DFT-PBE predicts that HfTiO4 (Pmmn) (at 20 GPa) has a d_max from Ti to its first coordination shell of 1.950 Å and a volume change of -9.340 %.